Calculated properties

Ti$_3$Fe$_5$ (Im-3m)
functional: PBEsol
electronic density of states near the Fermi level (within about 0.2 eV): 0.651 states/eV per atom
degree of spin polarisation around E$_F$: 40.38 %
maximum local spin moment: 2.396 μB